Computed values

Task: estimate the r2SCAN+SOC result for a neutral Cᵢ center in TaNbC [P2/m, #10] (24-atom supercell) (remark: doubtful: the average over energy may be far from the value at the Fermi level itself, and can even change the other way).
Answer: D(E) averaged from about 0.4 eV below to about 0.4 eV above EF 0.327 states/eV per atom

Task: estimate the r2SCAN+SOC result for a Zn_Si center (next to 2 Co and 2 Ni) in CoNi₂Si₆ [Immm, #71] (substitution level 1/24).
Answer: D(E) averaged from about 0.4 eV below to about 0.4 eV above EF 0.169 states/eV per atom

Task: estimate the PBEsol result for W₃Ge₂Si₄ [I4/mmm, #139].
Answer: D(E) averaged from about 0.4 eV below to about 0.4 eV above EF 0.194 states/eV per atom

Q: What does r²SCAN give for TaNbWP3 [Amm2]?
A: The D(E) averaged from about 0.4 eV below to about 0.4 eV above EF is 0.324 states/eV per atom.